First-principles data

1. Os (space group P63/mmc), free-standing 0.86 nm thick (0001) film, 4 atomic layers, 300 K, current along [11-20]: PBEsol on rescaled r2SCAN geometries (remark: not checked against measurements) ballistic conductance per unit width 16.4 G₀/nm, conductance per unit cross-section in the ballistic limit 1.48 ×10¹⁵ S/m², conductance per unit cross section relative to bulk in the ballistic limit 1.25, σ/σ$_{bulk}$ in the constant relaxation time approximation with τ = τ$_{bulk}$ 1.11
2. Rh (space group Fm-3m), free-standing 1.1 nm thick (111) film, 5 atomic layers, with 8 H atoms/nm² adsorbed in an ordered layer on the top face, 300 K, current along [10-1]: RPBE on rescaled r2SCAN geometries (remark: not checked against measurements; functionals differ widely on its moments) ballistic Landauer conductance per unit width at μ − E$_{F}$ = -0.2 eV 24.1 G₀/nm, ballistic Landauer conductance per unit width at μ − E$_{F}$ = -0.1 eV 23.9 G₀/nm, ballistic Landauer conductance per unit width at μ − E$_{F}$ = +0.1 eV 22.8 G₀/nm, ballistic Landauer conductance per unit width at μ − E$_{F}$ = +0.2 eV 22.6 G₀/nm